First-principles data

According to HSE06 + spin-orbit coupling, electrons in Ba3S5Si (Pnma) has a Seebeck coefficient S at T = 900 K and doping concentration 1e+18 cm⁻³ of -703 μV K⁻¹, a Seebeck coefficient S at T = 900 K and doping concentration 1e+19 cm⁻³ of -505 μV K⁻¹, a Seebeck coefficient S at T = 900 K and doping concentration 1e+20 cm⁻³ of -311 μV K⁻¹ and a Seebeck coefficient S at T = 900 K and doping concentration 1e+21 cm⁻³ of -134 μV K⁻¹.
At the HSE06 + spin-orbit coupling level, holes in Cd3O2S (Cc) shows a Seebeck coefficient S at T = 300 K and doping concentration 1e+18 cm⁻³ of 546 μV K⁻¹, a Seebeck coefficient S at T = 300 K and doping concentration 1e+19 cm⁻³ of 350 μV K⁻¹, a Seebeck coefficient S at T = 300 K and doping concentration 1e+20 cm⁻³ of 174 μV K⁻¹ and a Seebeck coefficient S at T = 300 K and doping concentration 1e+21 cm⁻³ of 74 μV K⁻¹.